Calculated properties

| formula | symmetry | functional | calculated energy band gap [eV] |
|---|---|---|---|
| ordered Cd0.8Zn0.2Se0.4Te0.6 | R3m | HSE06 | 1.15 |